Calculated properties

formula, symmetry, case, theory, computed band-gap energy [eV]
Sc3RhAl3Si2, P-62m, "(10-10) surface, 22.8 Å film", r2SCAN+rVV10, 0.0
LiZr2N3, P-3m1, -, DFT-HSE06, 2.8